Compound	Symmetry	System	Functional	Remark	Result
amorphous Si2N2O network	-	reaction Si-O + H2S → Si-SH + H-O of one molecule with one Si-O bond, in the product formed at one typical bond 1.61 Å long, which had 1 O and 3 N around the attacked silicon and 2 Si around the outgoing oxygen at 163° to the bond	r2SCAN+rVV10	a learned potential made the glass; other bonds change too	distance between the attacked Si and the leaving O 3.33 Å; distance from the molecule-derived S to the attacked Si site 2.13 Å; distance between the attacking molecule's sulfur and the transferring hydrogen 3.70 Å; d(O_leaving–H_transferred) 0.97 Å
amorphous In-Ga-Zn-O (In:Ga:Zn = 1:3:6)	-	O atom (neighbours Zn at 1.90 Å (which has 4 O), Zn at 1.92 Å (4 O), Zn at 1.96 Å (4 O), Zn at 2.34 Å (4 O); 2.35 Å from the defect) at an O vacancy (charge 0; the missing O was bonded to 1 Ga and 3 Zn; nearest metals Zn at 1.5 Å, Ga at 1.6 Å, Zn at 2.0 Å, Zn at 2.7 Å and Zn at 3.5 Å)	HSE06 ΔSCF on r2SCAN geometries	not checked against measurements; a learned potential made the glass	ΔBE(O 1s) relative to the O mean in the defect-free film -0.12 eV
CH3C(O)CHCCCH adsorbed on Rh(100)	-	-	RPBE//rev-vdW-DF2	the same calculation in rev-vdW-DF2 missed its lab check	formation energy relative to CH4(g), H2O(g) and H2(g) 8.00 eV
free-standing ZrO2 slab (parent phase: polar orthorhombic Pca21, orientation: (111), cation layers: 6)	-	polar axis c, with 1 × (OH⁻ added on the positive face and H⁺ added on the negative face), doped with 2 N for O and 1 O vacancy per 46 Å² cell, dopants in the outermost cation layer at the polarization's negative face	LDA on r2SCAN+rVV10 geometries	not checked against measurements; includes a lasting rearrangement of the host; sensitive to the arrangement of H	vacuum-level offset of the doped film minus that of the undoped film (positively polarized surface relative to negatively polarized surface) -0.20 eV
CoSi2	Fm-3m	K migration by the vacancy mechanism, on Si's site, paired with a vacancy of Si, rich limits set by the pure elements or spontaneous vacancies, ignoring other compounds	RPBE on r2SCAN geometries	the same calculation in r2SCAN missed its lab check; an upper bound; diffusion in real samples may be far faster	Ea for diffusion, equilibrium cv, Co-rich 0.85 eV; Ea for diffusion, equilibrium cv, Si-rich 1.47 eV
the second intermediate in the aqueous oxidation of the Si-Si bond of Si(OH)3-Si(GeH3)3 (a cluster model of SiGe) by peracetic acid	-	3 further explicit waters, etchant at 1 mol/L, multistep oxidation; at this point: adduct	B3LYP-D4/C-PCM	-	Si–Si(leaving group) distance 2.367 Å
N on As's site with added H near the interface of Al2O3 on As-terminated In0.5Ga0.5As(001)	-	3.8 Å into the In0.5Ga0.5As from interface 1, the upper As-terminated (001) face of In0.5Ga0.5As against Al2O3	r2SCAN	one site in one model; not checked against measurements	Eb (>0 bound) vs. interstitial H at 9.1 Å in In0.5Ga0.5As, EF = E_VBM(In0.5Ga0.5As) 1.47 eV; binding energy (bound if positive) versus interstitial H at a depth of 9.1 Å in In0.5Ga0.5As, Fermi energy at mid-gap of In0.5Ga0.5As 1.47 eV; hydrogen binding energy (> 0 if bound) relative to the interstitial 9.1 Å within In0.5Ga0.5As, EF at the CBM of In0.5Ga0.5As 1.47 eV
2H-WSe2	-	H in an interstitial position, total magnetic moment 0 μB for q = +1 and 1 μB for q = 0	DD-r2SCAN	from an extrapolated curve; such values missed their lab check	relaxation energy in charge state 0, from the equilibrium geometry of charge state +1 0.20 eV; Huang–Rhys S of the final charge state 0 after a vertical transition at the geometry of charge state +1 17